Task: estimate the TM result for MgAlGaSe4 [P222] (1 + 1 superlattice).
Answer: electron band mass 0.22 m₀

Q: What does HSE06 give for CsKV2N4 [F-43m]?
A: The electron band mass is 0.28 m₀.

Q: What does r²SCAN give for BaH2In2Sn2Sr [Pc, no. 7] (2/2 superlattice) (remark: doubtful)?
A: The electron band mass is 0.25 m₀.

Q: What does r²SCAN give for CaMgPN3 [Cm] (1 + 1 superlattice)?
A: The electron band mass is 0.40 m₀.

Q: What does r²SCAN give for KAuAl2O4 [P-3m1] (2 + 2 superlattice)?
A: The electron band mass is 0.85 m₀.

Q: What does PBEsol give for CsSbTe2 [R3m]?
A: The electron band mass is 0.14 m₀.

Q: What does PBEsol give for Ag2BrClCsI [Amm2, no. 38] (1/1 superlattice)?
A: The electron band mass is 0.33 m₀.

Q: What does MS2 give for ClIO4Pb2Sb2 [Amm2, no. 38]?
A: The electron band mass is 0.35 m₀.

Q: What does r²SCAN give for Ag2AlGaO4 [R-3m, no. 166] (2/2 superlattice)?
A: The electron band mass is 0.47 m₀.

Q: What does vdW-DF3-opt1 give for Ca2O6SiZr [P4/mmm, no. 123] (1/1 superlattice) (remark: doubtful)?
A: The electron band mass is 0.51 m₀.

Task: estimate the r²SCAN result for CaMgSn2O6 [C2/m] (2 + 2 superlattice).
Answer: electron band mass 0.32 m₀

Q: What does r²SCAN give for AgCdInS3 [Cm, no. 8]?
A: The electron band mass is 0.13 m₀.

Task: estimate the PBEsol result for BiCs2PdSb [Amm2, no. 38] (1/1 superlattice).
Answer: electron band mass 0.25 m₀

Q: What does HSE06 give for AsB2P [Pmc2_1, no. 26]?
A: The electron band mass is 0.29 m₀.

Q: What does HSEsol give for MgP2 [I4_122, no. 98]?
A: The electron band mass is 0.21 m₀.

Q: What does LDA give for CdHgC2N4 [R-3m] (2 + 2 superlattice)?
A: The electron band mass is 0.75 m₀.